{"formula": "Pnma MoO3(100)/Pnma InSbS3(001) junction", "xc": "r²SCAN+rVV10", "work of separation [J/m²]": 0.19, "shortest distance across [Å]": 3.06, "interface dipole [eV]": 0.64}
{"formula": "monolayer WSSe (Se side down) supported on Ir(110)", "xc": "r²SCAN+rVV10 with HSE06 band edges", "remark": "this method failed a lab check: a barrier's change between two contacts, against spectra", "electron barrier [eV]": 1.037, "hole barrier [eV]": 0.893}
{"formula": "junction between PbSn0.25Ti0.75O3 and KTaO3 on a (001) GdScO3 substrate", "xc": "a dielectric-dependent hybrid with spin–orbit coupling", "hole barrier from the first layer into the second [eV]": 1.026, "computed first layer's gap [eV]": 2.593, "computed second layer's gap [eV]": 3.798}
{"formula": "Ni(001) coating on WO3(001)", "xc": "r²SCAN+rVV10", "remark": "this method failed a lab check: a work of adhesion's change between two substrates", "work of separation [J/m²]": 1.16, "work of adhesion (at most twice the metal's surface energy) [J/m²]": 1.16, "contact angle [degrees]": 127}
{"formula": "Fm-3m ScAs(100)/I41/amd Mg2NF(001) junction", "xc": "r²SCAN+rVV10", "remark": "this method failed a lab check: work of separation", "work of separation [J/m²]": 0.64}
{"formula": "Ag(111) coating on La2SiO5(100)", "xc": "r²SCAN+rVV10", "spacing [Å]": 2.59}
{"formula": "interstitial H at the type-B NiSi2(111)/Si(111) interface", "case": "1.95×10¹⁴ cm⁻²", "xc": "HSE06", "remark": "another sort of site lies lower; an idealized interface; the same calculation in r2SCAN failed its lab check", "electron barrier [eV]": 0.68, "hole barrier [eV]": 0.47}
{"formula": "Pm-3m SrTiO3(100)/P212121 As2O5(100) junction", "xc": "r²SCAN+rVV10", "shortest distance across [Å]": 1.73}